Calculated properties

Within DFT (r2SCAN), Sr3ZnIn3 in C2/m is found to have a mean Bader basin volume (Sr) of 22.9 Å³, a mean Bader basin volume (Zn) of 26.6 Å³ and a mean Bader basin volume (In) of 43.1 Å³. YCuZnGa2 in I-4m2, tetragonal was studied in DFT (r2SCAN), where its absorption of a small sphere in water (400 to 700 nm) equals 19 μm²/μm³ and its absorption of a small sphere in water (700 to 1350 nm) equals 6.9 μm²/μm³. Within DFT (r2SCAN), Mn6Zn2CN in P4/mmm is found to have an elastic constant (C11) of 235 GPa, an elastic constant (C12) of 56.9 GPa, an elastic constant (C13) of 52.6 GPa, an elastic constant (C33) of 272 GPa, an elastic constant (C44) of 67.2 GPa and an elastic constant (C66) of 74.9 GPa. Sr2Rh3PdSb4 in P-4m2, tetragonal was studied in DFT (r2SCAN), where its interband ε2 (0.5 eV) equals 58, its interband ε2 (0.75 eV) equals 43, its interband ε2 (1 eV) equals 31, its interband ε2 (1.25 eV) equals 23, its interband ε2 (1.5 eV) equals 13 and its interband ε2 (2 eV) equals 8.0. Ti4ZnAlO2 in P-6m2, hexagonal was studied in DFT (r2SCAN), where its states at the Fermi level per eV per atom of its element (Ti 3d) equals 0.63, its states at the Fermi level per eV per atom of its element (Zn 3d) equals 0.015, its states at the Fermi level per eV per atom of its element (Al 3p) equals 0.044 and its states at the Fermi level per eV per atom of its element (O 2p) equals 0.062. Cu5Si in Cmmm, orthorhombic was studied in DFT (r2SCAN), where its reflectance (450 nm) equals 48 %, its reflectance (550 nm) equals 58 %, its reflectance (633 nm) equals 74 % and its reflectance (650 nm) equals 79 %. Within r2SCAN+rVV10 shifted to the HSE06 gap, Cs2IrOCl5 in Cmcm, orthorhombic is found to have a refractive index at 589 nm (along a) of 1.93, a refractive index at 589 nm (along b) of 2.03 and a refractive index at 589 nm (along c) of 1.94. Within r2SCAN+rVV10, C5H5Br3GaN in P2_1/c, monoclinic is found to have a nearest neighbours (H–C) of 1.08 Å, a nearest neighbours (N–C) of 1.34 Å, a nearest neighbours (N–Ga) of 1.98 Å and a nearest neighbours (Ga–Br) of 2.31 Å. La3SbPN in P2_1/m, monoclinic was studied in r2SCAN+rVV10, where its mean Bader charge (La) equals 1.69 e, its mean Bader charge (Sb) equals -1.70 e, its mean Bader charge (P) equals -1.72 e and its mean Bader charge (N) equals -1.66 e. MgPdAg2 in P4/mmm, tetragonal was studied in DFT (r2SCAN), where its formation energy equals -0.32 eV per atom. Within DFT (r2SCAN), Sr2RhHfO6 in C2/m, monoclinic is found to have a sizes of spin moments (with spin-orbit coupling, Rh) of 0.49 μB and a net spin moment (with spin-orbit coupling) of 0.98 μB per formula unit. Within DFT (r2SCAN), La2RuSi3 in Fmmm, orthorhombic is found to have a calculated band gap of 0.00 eV. YAlGe in P-6m2, hexagonal was studied in DFT (r2SCAN), where its states at the Fermi level per eV per atom of its element (Y 4d) equals 0.22, its states at the Fermi level per eV per atom of its element (Al 3p) equals 0.10, its states at the Fermi level per eV per atom of its element (Ge 4s) equals 0.040 and its states at the Fermi level per eV per atom of its element (Ge 4p) equals 0.046. AgSnSb in F-43m, cubic was studied in r2SCAN+rVV10, where its elastic constant (C11) equals 89.0 GPa, its elastic constant (C12) equals 51.5 GPa and its elastic constant (C44) equals 1.7 GPa. ZrRhPtIn in F-43m, cubic was studied in DFT (r2SCAN), where its electrons per atom (filled shells, In 5s) equals 1.1, its band centre from the Fermi level (filled shells, In 5s) equals -6.88 eV, its electrons per atom (filled shells, In 5p) equals 2.3 and its band centre from the Fermi level (filled shells, In 5p) equals -3.75 eV. Within DFT (r2SCAN), YPt2Cu3 in P6/mmm, hexagonal is found to have an interband ε2 (0.5 eV) of 165, an interband ε2 (0.75 eV) of 61, an interband ε2 (1 eV) of 26, an interband ε2 (1.25 eV) of 19, an interband ε2 (1.5 eV) of 17 and an interband ε2 (2 eV) of 15. RbMn2Ti2O7 in Imm2, orthorhombic was studied in r2SCAN+U, where its states at the Fermi level equals 0.088 per eV per atom. Within r2SCAN+rVV10, ordered K0.5Na0.5PbCl3 in R3, rhombohedral is found to have an elastic constant (C11) of 33.5 GPa, an elastic constant (C12) of 24.0 GPa, an elastic constant (C13) of 20.3 GPa, an elastic constant (C33) of 23.9 GPa, an elastic constant (C44) of 8.2 GPa and an elastic constant (C14) of -2.4 GPa. Within r2SCAN+rVV10, Cs2Hg2PdCl8 in C2/m, monoclinic is found to have an electron density of states mass of 7.4 m_e, an effective density of conduction states at 300 K of 5.1e+20 per cm³, a distance to the next conduction band of 0.69 eV, a hole mass of 11 m_e, a hole density of states mass of 11 m_e and an effective density of valence states at 300 K of 9e+20 per cm³. Within DFT (r2SCAN), Zr3Cu2Si4 in C2/m, monoclinic is found to have a field gradient Vzz (Cu) of -2.55 ×10²¹ V/m², a field gradient's asymmetry (Cu) of 0.77, a quadrupole coupling size (Cu) of 13.6 MHz and a highest NQR line (Cu) of 7.42 MHz. CaYRh2As2 in P-3m1, trigonal was studied in DFT (r2SCAN), where its width of hyperbolic range equals 0.93 eV and its mean interband ε2 from 800 to 2500 nm equals 18. HfPdSb in Pnma, orthorhombic was studied in DFT (r2SCAN), where its unscreened plasma energy of free electrons equals 2.64 eV, its least unscreened plasma energy over polarisations equals 2.10 eV, its lowest plasmon equals 17.77 eV, its sunlight absorbed by an opaque piece equals 50 %, its daylight through a 10 nm film equals 27 % and its width of hyperbolic range equals 0.00 eV. ordered YAu2Ga1.5Al0.5 in P-4m2, tetragonal was studied in DFT (r2SCAN), where its reflectance (450 nm) equals 47 %, its reflectance (550 nm) equals 49 %, its reflectance (633 nm) equals 56 % and its reflectance (650 nm) equals 59 %. Ca5AlTi3NbSi5O25 in P-1, triclinic was studied in DFT (r2SCAN), where its electron mass (along b) equals 0.84 m_e and its electron mass (at 3° from the normal to the bc plane) equals 8.8 m_e.